Calculated properties

We ran r²SCAN+rVV10 on a surface Si atom (bonded to 3 Ge, and to C of the adsorbate; 0.4 Å below the adsorbate-free surface's top heavy atom) beside reacted GaMe3 (split into C2H6Ga (on Ge) and CH3 (on Si)) on bare Si0.5Ge0.5(100), with buckled dimers (p(2×2)) (coverage 0.82 per nm²) (remark: one random arrangement of the alloy; other products may be lower) and found that its d_min(Si–Ge) is 2.40 angstrom, its d_max(Si–Ge) is 2.45 angstrom and its interatomic distance of the Si-C bond (substrate to adsorbate) is 1.88 angstrom.